Simulation summary

the transition state in the aqueous oxidation of the Ge-Sn bond of GeH2(OH)-SnH3 (a cluster model of GeSn) by peracetic acid (3 further explicit waters, etchant at 1 mol/L, one-step oxidation; at this point: Ge-O forms, Sn-O forms, Ge-Sn breaks, O-O breaks and H transfer) was studied in B3LYP-D4/C-PCM, where its interatomic distance r(Ge-Sn) for the bond to the departing group equals 2.701 Å, its abs(ν_imag) equals 401 cm-1, its forming Ge–O bond distance equals 2.139 Å and its angle between the forming bond and the leaving-group bond equals 61 deg.